DFT results

Within transition-state theory on r²SCAN+rVV10, the reaction Si-C + H2S → Si-SH + H-C of one molecule with one Si-C bond in hydrogenated amorphous silicon carbonitride (SiCN:H) with 39% H (modelled as Si36N22C28H54) (at one 1.89 Å bond picked for a low transition state and for a low product, with the attacked Si bonded to 1 H, 1 N and 2 C, and the leaving C to 1 H and 3 Si at angles of 90°, 110° and 146° to the bond) (remark: not checked against measurements; the glass is a bond-switching model; rough, as the saddle's unstable mode wasn't resolved; no tunnelling or back reaction) is found to have a log10 prefactor (s⁻¹, incl. ZPE term, 900 °C) of 11.2.

The reaction Si-CH3 + HF → Si-F + CH4 of one molecule with one Si-CH3 bond in hydrogenated a-SiC containing 42 atom % H (Si₄₀C₄₄H₆₀ supercell) (at one 1.86 Å bond picked as typical, with the attacked Si bonded to 4 C, and the leaving C to 3 H and 1 Si at angles of 107°, 113° and 114° to the bond) was studied in transition-state theory on r²SCAN+rVV10 (remark: not checked against measurements; the glass is a bond-switching model; other bonds change too; no tunnelling or back reaction), where its log10 prefactor (s⁻¹, incl. ZPE term, 25 °C) equals 12.8, its log10 of the rate constant in s⁻¹ from the pre-reaction complex at 400 °C equals -0.1, its log₁₀ k_eff (effective rate per bond in s⁻¹, equilibrium with 1 bar gas, 400 °C) equals -6.7, its log10 prefactor (s⁻¹, incl. ZPE term, 400 °C) equals 12.7, its log10 of the rate constant in s⁻¹ from the pre-reaction complex at 900 °C equals 5.3 and its log₁₀ k_eff (effective rate per bond in s⁻¹, equilibrium with 1 bar gas, 900 °C) equals -1.4.

The reaction Si-CH3 + NH3 → Si-NH2 + CH4 of one molecule with one Si-CH3 bond in OSG (SiCOH) with two methyl groups per three Si atoms (modeled as Si₂₇C₁₈O₄₅H₅₄) (at one 1.83 Å bond picked for a low transition state, with the attacked Si bonded to 3 O and 1 C, and the leaving C to 3 H and 1 Si at angles of 110°, 110° and 112° to the bond) was studied in transition-state theory on r²SCAN+rVV10 (remark: not checked against measurements; the glass is a bond-switching model; no tunnelling or back reaction), where its log10 prefactor (s⁻¹, incl. ZPE term, 25 °C) equals 16.1, its log10 of the rate constant in s⁻¹ from the pre-reaction complex at 400 °C equals 3.6, its log₁₀ k_eff (effective rate per bond in s⁻¹, equilibrium with 1 bar gas, 400 °C) equals -7.6, its log10 prefactor (s⁻¹, incl. ZPE term, 400 °C) equals 14.6, its log10 of the rate constant in s⁻¹ from the pre-reaction complex at 900 °C equals 7.9 and its log₁₀ k_eff (effective rate per bond in s⁻¹, equilibrium with 1 bar gas, 900 °C) equals -1.8.